Calculated properties

cubic Nb2MoRu [Fm-3m] | r²SCAN | formation energy per atom: -0.28 eV atom⁻¹
bavsiite (BaVSi2O7) | r2SCAN+U | formation energy per atom: -3.07 eV atom⁻¹